GGA-PBEsol predicts that monoclinic Mg4ZnCdO6 [Pm] ((001) in-plane biaxial strain of +0.5%) has a computed minimum direct band gap of 2.395 eV.
HSE06@PBE predicts that rhombohedral InGaS2 [R3m] ((0001) in-plane biaxial strain of -1%) has a computed minimum direct band gap of 1.897 eV.
PBE0 gives delafossite CuInO2 [R-3m] (+2.25% biaxial strain in the (0001) plane, other dimensions held) a computed minimum direct band gap of 2.944 eV.
HSE06@PBE predicts that rhombohedral AuAlAsI [R3m] ((0001)-plane biaxial strain: +1.6%, cell clamped out of plane) has a computed minimum direct band gap of 1.564 eV.